Computed values

We ran WC on Al$_{3}$Ag in No. 12 (C2/m before relaxation) and found that its formation energy is -0.03 eV per atom.
When Mo$_{2}$TiSi$_{6}$ in No. 21 is calculated with DFT (LDA), the formation energy is -0.60 eV per atom.